Crystal & Symmetry & System & Theory & Remark & Result \\
\hline
NbAuAl(11$\bar{2}$0) slab & P$\bar{6}$m2 & 10.9 Å thick film & SevenNet-l3i5 (machine-learned potential) & - & E$_{surf}$ 1.25 J/m^2 \\
Ba$_2$PdAg$_3$Sb$_4$ & P$\bar{4}$m2 & copper-on-silver substitution (4-fold site), on 1 of 12 sublattice sites & GGA-PBEsol & - & substitutional energy 0.05 eV \\
MoPt$_6$Ni$_5$(001) slab & Immm & 17.1 Å thick film & GGA-PBEsol & - & avg. NN distance r$_{NN}$ 2.581 Å; geometric slab thickness excluding atomic radii 15.14 Å; minimum interatomic distance 2.523 Å \\
CsRb$_2$Au$_3$SbAs & Cm & - & GGA-PBEsol & - & cell volume per atom 31.6 A^3/atom \\
Ba2SrAu6 & P-31m & neutral Sr-on-Ba antisite, 27-atom cell, from the pure elements & mBEEF & doubtful: it includes the strain energy of another functional's geometry & defect formation enthalpy ΔH$_f$ 0.06 eV \\
Hf$_2$ZrTaFe$_8$ & P3m1 & - & MVS & - & DOS near E$_F$ (about ±0.4 eV) 0.555 states/eV per atom; spin polarization around the Fermi energy 17.20 %; largest local spin magnetic moment μ$_{spin}$ 2.661 μB \\
SrZn$_3$Ga$_2$ & P6/mmm & neutral zinc-on-gallium antisite defect, 36 atoms per supercell, pure elements as reference & r2SCAN+D3(BJ)-ATM & doubtful: it includes the strain energy of another functional's geometry & defect formation enthalpy ΔH$_f$ -0.06 eV \\
Zr$_3$NbC$_2$N$_2$(11$\bar{2}$0) slab & P$\bar{6}$m2 & 4.8 Å thick film & GGA-PBEsol & - & DOS near E$_F$ (about ±0.2 eV) 0.682 states/eV per atom \\
Ti5Ru4Al & P4/mmm & - & PET-MAD-S 1.6 (machine-learned potential) & - & softest optical mode frequency at q = 0 (negative if unstable) 64.40 1/cm \\
MnPt2Se6 & - & neutral Se vacancy (next to 1 Mn and 2 Pt) in a sheet, 27-atom cell & HSE & doubtful & calculated energy gap between occupied and unoccupied states 0.411 eV; total spin moment per cell 9 μB \\
TaWGe$_2$Si$_2$ & P4/mmm & neutral germanium vacancy, simulation box of 24 atoms & GGA-PBEsol & - & DOS near E$_F$ (about ±0.4 eV) 0.403 states/eV per atom \\
ordered Cd$_{0.25}$Zn$_{0.5}$Hg$_{0.25}$Te & I$\bar{4}$ & - & GGA-PBEsol & - & cell volume per atom 31.0 A^3/atom \\
Bi$_3$GaO$_6$(001) slab & P2$_1$/c & 8.1 Å thick film & SevenNet-l3i5 (machine-learned potential) & - & E$_{surf}$ 0.29 J/m^2 \\
C15 NbCr$_2$ & - & silicon-on-chromium substitution, on 1 of 16 sublattice sites & r²SCAN & - & lattice parameter a 6.910 Å; mean distance between the dopant and its 6 nearest neighbours 2.482 Å; volume change per atom -0.153 % \\
Ba2N6BrCl & Pm & - & LAK & - & effective mass of electrons 0.94 mₑ \\
Ga5Al3Sb8 & Amm2 & neutral Ga-on-Sb antisite (site 3 of 5), 32-atom cell & r²SCAN & - & calculated widest band gap in the vicinity of the Fermi level 0.587 eV; calculated energy gap between occupied and unoccupied states 0.000 eV \\